With HSE06, we obtain for RbAg$_{3}$Cl$_{6}$ (space group Cmmm, no. 65) a density of states within about 0.2 eV of the Fermi level of 0.156 states/eV per atom.